Calculations on the •Si≡N3 defect near the interface of Si<sub>3</sub>N<sub>4</sub> on polar-face GaN (1.0 Å into the amorphous Si3N4 from interface 2, the N face, (000-1), of GaN against Si3N4, total charge 0, reaction: Si• + HF → Si-F + H) with RPBE (remark: one path at one site in one model; the released atom ends up bonded, not free; the top is that of the reactants' approach, before the bond breaks; not checked against measurements) yield a transition-state energy relative to the isolated neutral dangling bond and gas-phase HF of 0.62 eV. With HSE, we obtain for a Si dangling bond (backed by two Si and one Ge, a model of the Pb1 centre) near the interface of SiO2 on Si0.5Ge0.5(001) strained to Si (1.0 Å into the Si0.5Ge0.5 from interface 1, total charge 0, reaction: Si• + HF → Si-F + H) (remark: one path at one site in one model; a route with other bond changes is lower; the released atom ends up bonded, not free; not checked against measurements) a transition-state energy relative to the isolated neutral dangling bond and gas-phase HF of 1.75 eV. Calculations on a dangling bond of Ge3≡Ge• type near the Ge(001)/SiO<sub>2</sub> interface (1.1 Å into the Ge from interface 2, total charge 0, reaction: Ge• + HF → Ge-F + H) with r²SCAN+rVV10 (remark: one path at one site in one model; a route with other bond changes is lower; not checked against measurements) yield a transition-state energy relative to the isolated neutral dangling bond and gas-phase HF of 1.64 eV.